Simulation summary

a-InGaZnO4 (low density, 5.24 g/cc), O atom (bonded to 1 Ga and 3 Zn; 2.73 Å from the defect) at interstitial H (charge +1; as a hydroxyl; nearest metals Zn at 2.4 Å, Zn at 2.4 Å, Zn at 2.7 Å, In at 2.8 Å and Ga at 2.9 Å) by LAK on r2SCAN geometries (remark: such values missed their lab check; a learned potential made the glass; includes a lasting rearrangement of the glass) -> quadrupole coupling C_Q of ¹⁷O -2.40 MHz
amorphous In-Zn mixed oxide with a molar In-to-Zn ratio of 2:1, O atom (bonded to 4 In; 2.67 Å from the defect) at interstitial H (charge -1; as H on metal; nearest metals Zn at 1.7 Å, In at 1.9 Å, In at 2.7 Å, In at 3.1 Å and In at 3.2 Å) by r2SCAN (remark: such values missed their lab check; a learned potential made the glass; usually not the lowest form at this charge) -> quadrupole coupling C_Q of ¹⁷O -2.53 MHz, field-gradient asymmetry η 0.52
amorphous Ga-Zn mixed oxide with a molar Ga-to-Zn ratio of 5:1, O atom (bonded to 3 Ga; 3.78 Å from the defect) at an O vacancy (charge +2; the missing O was bonded to 2 Ga and 1 Zn; nearest metals Ga at 2.0 Å, Ga at 2.1 Å, Zn at 2.5 Å, Ga at 3.6 Å and Zn at 3.7 Å) by r2SCAN (remark: such values missed their lab check; a learned potential made the glass) -> quadrupole coupling C_Q of ¹⁷O 5.93 MHz, field-gradient asymmetry η 0.44
amorphous Ga-Zn mixed oxide with a molar Ga-to-Zn ratio of 2:1, O atom (bonded to 2 Ga and 1 Zn; 2.67 Å from the defect) at an O vacancy (charge +2; the missing O was bonded to 3 Ga; nearest metals Ga at 2.5 Å, Ga at 3.3 Å, Zn at 3.3 Å, Zn at 3.4 Å and Ga at 3.5 Å) by LAK on r2SCAN geometries (remark: such values missed their lab check; a learned potential made the glass; includes a lasting rearrangement of the glass) -> quadrupole coupling C_Q of ¹⁷O 5.37 MHz
amorphous In-Zn mixed oxide with a molar In-to-Zn ratio of 5:1, O atom (bonded to 3 In and 1 Zn; 3.34 Å from the defect) at interstitial H (charge +1; as a hydroxyl; nearest metals In at 2.6 Å, In at 2.8 Å, In at 2.9 Å, In at 2.9 Å and In at 3.1 Å) by HSE06 on r2SCAN geometries (remark: such values missed their lab check; a learned potential made the glass; the sign means little, as η is near 1) -> quadrupole coupling C_Q of ¹⁷O 1.08 MHz
a-InGaZnO (In:Ga:Zn = 5:1:6), O atom (bonded to 2 In and 1 Ga; 2.95 Å from the defect) at an O vacancy with one H 2.7 Å away (charge -1; as H on metal; the missing O was bonded to 2 In and 2 Zn; the metals nearest to the vacant site are In at 1.7 Å, Zn at 1.9 Å, In at 2.0 Å, Zn at 2.7 Å and Ga at 3.6 Å) by r2SCAN (remark: such values missed their lab check; a learned potential made the glass; it may ionize in a larger cell; metals trap two of the electrons, and in HSE06 such forms are almost never as stable as charge +1) -> quadrupole coupling C_Q of ¹⁷O 5.12 MHz, field-gradient asymmetry η 0.34
a-InGaZnO (In:Ga:Zn = 10:1:1), O atom (bonded to 3 In at 2.07 to 2.11 Å), pristine structure from quench run 6 by LAK on r2SCAN geometries (remark: such values missed their lab check; a learned potential made the glass) -> quadrupole coupling C_Q of ¹⁷O 2.89 MHz
amorphous In-Ga mixed oxide with a molar In-to-Ga ratio of 3:1, O atom (bonded to 3 In and 1 Ga at 1.93 to 2.29 Å), pristine structure from quench run 5 by r2SCAN with semicore states (remark: such values missed their lab check; a learned potential made the glass) -> quadrupole coupling C_Q of ¹⁷O 1.75 MHz
a-InGaZnO (In:Ga:Zn = 5:1:3), O atom (bonded to 3 In and 1 Zn; 3.78 Å from the defect) at an O vacancy with one H 3.7 Å away (charge +1; as H on metal; the missing O was bonded to 3 In and 1 Zn; the metals nearest to the vacant site are Zn at 1.6 Å, In at 2.1 Å, In at 2.6 Å, Zn at 3.0 Å and In at 3.0 Å) by HSE06 on r2SCAN geometries (remark: such values missed their lab check; a learned potential made the glass) -> quadrupole coupling C_Q of ¹⁷O -1.48 MHz
a-InGaZnO (In:Ga:Zn = 1:1:4), O atom (bonded to 2 Ga and 1 Zn; 3.22 Å from the defect) at an O vacancy (charge +2; the missing O was bonded to 1 Ga and 2 Zn; nearest metals Zn at 2.1 Å, Zn at 2.3 Å, Ga at 2.9 Å, Zn at 3.1 Å and Zn at 3.2 Å) by HSE06 on r2SCAN geometries (remark: such values missed their lab check; a learned potential made the glass) -> quadrupole coupling C_Q of ¹⁷O 4.18 MHz
a-InGaZnO (In:Ga:Zn = 2:1:2), O atom (bonded to 4 Zn; to 1 Ga and 3 Zn without the defect; 3.79 Å from the defect) at interstitial H (charge +1; as a hydroxyl; nearest metals Zn at 2.5 Å, Zn at 2.6 Å, In at 2.8 Å, In at 2.8 Å and In at 3.2 Å) by r2SCAN (remark: such values missed their lab check; a learned potential made the glass; includes a lasting rearrangement of the glass) -> quadrupole coupling C_Q of ¹⁷O 1.79 MHz, field-gradient asymmetry η 0.72
amorphous In-Ga oxide (In:Ga = 1:1), O atom (bonded to 5 In; 3.00 Å from the defect) at an O vacancy (charge +2; the missing O was bonded to 4 In; nearest metals In at 2.1 Å, In at 2.2 Å, In at 2.2 Å, In at 2.2 Å and Ga at 3.4 Å) by r2SCAN (remark: such values missed their lab check; a learned potential made the glass) -> quadrupole coupling C_Q of ¹⁷O 1.31 MHz, field-gradient asymmetry η 0.32
a-InGaZnO (In:Ga:Zn = 1:2:1), O atom (bonded to 3 Ga at 1.87 to 1.96 Å), pristine structure from quench run 7 by LAK on r2SCAN geometries (remark: such values missed their lab check; a learned potential made the glass) -> quadrupole coupling C_Q of ¹⁷O 5.68 MHz
a-InGaZnO (In:Ga:Zn = 3:1:1), O atom (bonded to 2 In and 2 Ga; 3.80 Å from the defect) at interstitial H (charge -1; as H on metal; nearest metals Zn at 1.7 Å, In at 1.8 Å, Zn at 2.8 Å, Ga at 3.1 Å and In at 3.2 Å) by LAK on r2SCAN geometries (remark: such values missed their lab check; a learned potential made the glass; usually not the lowest form at this charge) -> quadrupole coupling C_Q of ¹⁷O 4.25 MHz
amorphous Ga2O3, O atom (bonded to 4 Ga; 2.93 Å from the defect) at interstitial H (charge +1; as a hydroxyl; nearest metals Ga at 2.5 Å, Ga at 2.5 Å, Ga at 2.6 Å, Ga at 2.8 Å and Ga at 2.8 Å) by LAK on r2SCAN geometries (remark: such values missed their lab check; a learned potential made the glass) -> quadrupole coupling C_Q of ¹⁷O -1.82 MHz
a-InGaZnO (In:Ga:Zn = 2:3:1), O atom (bonded to 1 In and 2 Ga; 3.32 Å from the defect) at an O vacancy holding two H (charge 0; as two H on metals; the missing O was bonded to 1 In and 2 Ga; nearest metals Ga at 1.8 Å, In at 2.2 Å, Ga at 2.4 Å, Ga at 3.4 Å and Ga at 3.8 Å) by HSE06 on r2SCAN geometries (remark: such values missed their lab check; a learned potential made the glass) -> quadrupole coupling C_Q of ¹⁷O 2.99 MHz
amorphous In-Zn mixed oxide with a molar In-to-Zn ratio of 1:2, O atom (bonded to 1 In and 2 Zn; 3.81 Å from the defect) at an O vacancy (charge +2; the missing O was bonded to 2 In and 2 Zn; nearest metals In at 2.2 Å, Zn at 2.2 Å, In at 2.3 Å, Zn at 2.8 Å and Zn at 3.4 Å) by r2SCAN (remark: such values missed their lab check; a learned potential made the glass) -> quadrupole coupling C_Q of ¹⁷O 4.45 MHz, field-gradient asymmetry η 0.10
amorphous In-Zn mixed oxide with a molar In-to-Zn ratio of 1:1, O atom (bonded to 2 In and 1 Zn; 3.48 Å from the defect) at an O vacancy (charge 0; the missing O was bonded to 1 In and 3 Zn; nearest metals In at 1.5 Å, Zn at 1.9 Å, Zn at 2.2 Å, Zn at 2.9 Å and Zn at 3.3 Å) by r2SCAN (remark: such values missed their lab check; a learned potential made the glass) -> quadrupole coupling C_Q of ¹⁷O 5.09 MHz, field-gradient asymmetry η 0.30
amorphous In-Ga mixed oxide with a molar In-to-Ga ratio of 2:1, O atom (bonded to 2 In and 1 Ga; 3.81 Å from the defect) at interstitial H (charge -1; as a hydroxyl; nearest metals In at 2.5 Å, Ga at 2.7 Å, In at 2.8 Å, In at 2.8 Å and Ga at 2.9 Å) by LAK on r2SCAN geometries (remark: such values missed their lab check; a learned potential made the glass; it may ionize in a larger cell; metals trap two of the electrons, and in HSE06 such forms are almost never as stable as charge +1; includes a lasting rearrangement of the glass) -> quadrupole coupling C_Q of ¹⁷O 5.02 MHz
amorphous Ga-Zn mixed oxide with a molar Ga-to-Zn ratio of 1:2, O atom (bonded to 2 Ga and 1 Zn at 1.86 to 1.96 Å) (the higher in coupling of 2 such), pristine structure from quench run 5 by LAK on r2SCAN geometries (remark: such values missed their lab check; a learned potential made the glass; the sign means little, as η is near 1) -> quadrupole coupling C_Q of ¹⁷O 5.00 MHz
amorphous In-Ga-Zn oxide (In:Ga:Zn = 3:1:2), O atom (bonded to 1 In, 1 Ga and 2 Zn; 3.14 Å from the defect) at an O vacancy holding one H (charge -1; as H on metal; the missing O was bonded to 1 In and 2 Zn; nearest metals Zn at 1.8 Å, Zn at 2.0 Å, In at 2.1 Å, In at 3.3 Å and Ga at 3.4 Å) by r2SCAN (remark: such values missed their lab check; a learned potential made the glass; it may ionize in a larger cell; metals trap two of the electrons, and in HSE06 such forms are almost never as stable as charge +1) -> quadrupole coupling C_Q of ¹⁷O 1.93 MHz, field-gradient asymmetry η 0.27
a-InGaZnO (In:Ga:Zn = 3:2:1), O atom (bonded to 3 In and 1 Zn; 3.00 Å from the defect) at an O vacancy holding one H (charge -1; as H on metal; the missing O was bonded to 2 In, 1 Ga and 1 Zn; nearest metals Ga at 1.6 Å, In at 2.1 Å, In at 2.2 Å, Zn at 2.9 Å and Zn at 3.0 Å) by r2SCAN (remark: such values missed their lab check; a learned potential made the glass; it may ionize in a larger cell; metals trap two of the electrons, and in HSE06 such forms are almost never as stable as charge +1; the sign means little, as η is near 1) -> quadrupole coupling C_Q of ¹⁷O 2.64 MHz, field-gradient asymmetry η 0.90
amorphous In-Ga mixed oxide with a molar In-to-Ga ratio of 1:5, O atom (neighbours Ga at 1.85 Å (which has 4 O), Ga at 1.91 Å (4 O), Ga at 1.96 Å (4 O); 2.23 Å from the defect) at an O vacancy (charge +2; the missing O was bonded to 3 Ga; nearest metals Ga at 1.8 Å, Ga at 2.3 Å, Ga at 2.4 Å, Ga at 2.5 Å and In at 3.5 Å) by HSE06 on r2SCAN geometries (remark: such values missed their lab check; a learned potential made the glass) -> quadrupole coupling C_Q of ¹⁷O 6.19 MHz, field-gradient asymmetry η 0.43
amorphous In-Ga mixed oxide with a molar In-to-Ga ratio of 1:2, O atom (neighbours Ga at 1.85 Å (which has 4 O), Ga at 1.88 Å (4 O), Ga at 1.97 Å (5 O); 2.89 Å from the defect) at interstitial H (charge -1; as H on metal; nearest metals Ga at 1.7 Å, In at 1.9 Å, Ga at 3.0 Å, Ga at 3.3 Å and In at 3.3 Å) by HSE06 on r2SCAN geometries (remark: such values missed their lab check; a learned potential made the glass; usually not the lowest form at this charge) -> quadrupole coupling C_Q of ¹⁷O 5.77 MHz, field-gradient asymmetry η 0.59
a-InGaZnO (In:Ga:Zn = 1:3:6), O atom (bonded to 2 Ga and 1 Zn; 3.02 Å from the defect) at an O vacancy (charge +2; the missing O was bonded to 4 Zn; nearest metals Zn at 2.4 Å, Zn at 2.8 Å, Zn at 3.0 Å, Zn at 3.1 Å and Ga at 3.6 Å) by LAK on r2SCAN geometries (remark: such values missed their lab check; a learned potential made the glass; includes a lasting rearrangement of the glass) -> quadrupole coupling C_Q of ¹⁷O 5.11 MHz
a-InGaZnO (In:Ga:Zn = 2:1:3), O atom (bonded to 1 In, 1 Ga and 1 Zn; 3.04 Å from the defect) at an O vacancy holding one H (charge -1; as H on metal; the missing O was bonded to 2 In and 2 Zn; nearest metals Zn at 1.5 Å, In at 1.7 Å, Zn at 2.1 Å, In at 2.5 Å and In at 3.5 Å) by HSE06 on r2SCAN geometries (remark: such values missed their lab check; a learned potential made the glass; it may ionize in a larger cell; metals trap two of the electrons, and in HSE06 such forms are almost never as stable as charge +1; the sign means little, as η is near 1) -> quadrupole coupling C_Q of ¹⁷O 4.86 MHz
amorphous In2O3, O atom (bonded to 3 In; to 4 In without the defect; 3.10 Å from the defect) at interstitial H (charge -1; as H on metal; nearest metals In at 2.0 Å, In at 2.1 Å, In at 2.4 Å, In at 2.8 Å and In at 3.3 Å) by HSE06 on r2SCAN geometries (remark: such values missed their lab check; a learned potential made the glass; usually not the lowest form at this charge) -> quadrupole coupling C_Q of ¹⁷O 5.20 MHz
a-InGaZnO (In:Ga:Zn = 1:3:2), O atom (bonded to 2 Ga and 1 Zn; 2.91 Å from the defect) at interstitial H (charge -1; as a hydroxyl; nearest metals Zn at 2.6 Å, Zn at 2.7 Å, Ga at 2.7 Å, In at 2.8 Å and Ga at 2.9 Å) by r2SCAN (remark: such values missed their lab check; a learned potential made the glass; metals trap two of the electrons, and in HSE06 such forms are almost never as stable as charge +1) -> quadrupole coupling C_Q of ¹⁷O 5.79 MHz, field-gradient asymmetry η 0.69
amorphous In-Zn oxide (In:Zn = 1:3), O atom (bonded to 1 In and 3 Zn; 3.32 Å from the defect) at an O vacancy (charge +2; the missing O was bonded to 4 Zn; nearest metals Zn at 1.8 Å, Zn at 1.9 Å, Zn at 2.0 Å, Zn at 2.1 Å and Zn at 3.0 Å) by r2SCAN (remark: such values missed their lab check; a learned potential made the glass) -> quadrupole coupling C_Q of ¹⁷O -3.43 MHz, field-gradient asymmetry η 0.85
a-InGaZnO (In:Ga:Zn = 1:1:2), O atom (bonded to 1 In, 1 Ga and 2 Zn; 2.84 Å from the defect) at an O vacancy with one H 2.1 Å away (charge -1; as H on metal; the missing O was bonded to 2 Ga and 1 Zn; the metals nearest to the vacant site are Ga at 1.4 Å, Ga at 1.4 Å, Zn at 2.1 Å, In at 3.1 Å and Zn at 3.1 Å) by HSE06 on r2SCAN geometries (remark: such values missed their lab check; a learned potential made the glass; metals trap two of the electrons, and in HSE06 such forms are almost never as stable as charge +1) -> quadrupole coupling C_Q of ¹⁷O -3.17 MHz
a-InGaZnO (In:Ga:Zn = 2:1:1), O atom (bonded to 2 In, 1 Ga and 1 Zn; 3.03 Å from the defect) at an O vacancy holding two H (charge +2; as one H on metal and a hydroxyl; the missing O was bonded to 1 In, 2 Ga and 1 Zn; nearest metals Ga at 1.7 Å, Zn at 2.0 Å, In at 2.2 Å, Ga at 2.9 Å and In at 3.8 Å) by r2SCAN (remark: such values missed their lab check; a learned potential made the glass; the sign means little, as η is near 1) -> quadrupole coupling C_Q of ¹⁷O -2.13 MHz, field-gradient asymmetry η 0.90
amorphous Ga-Zn mixed oxide with a molar Ga-to-Zn ratio of 1:1, O atom (neighbours Zn at 1.88 Å (which has 4 O), Ga at 1.88 Å (4 O), Zn at 2.07 Å (3 O), Zn at 2.25 Å (4 O); 2.67 Å from the defect) at interstitial H (charge -1; as H on metal; nearest metals Zn at 1.6 Å, Zn at 1.8 Å, Ga at 2.9 Å, Zn at 3.2 Å and Zn at 3.3 Å) by HSE06 on r2SCAN geometries (remark: such values missed their lab check; a learned potential made the glass; usually not the lowest form at this charge; the sign means little, as η is near 1) -> quadrupole coupling C_Q of ¹⁷O 4.29 MHz, field-gradient asymmetry η 0.95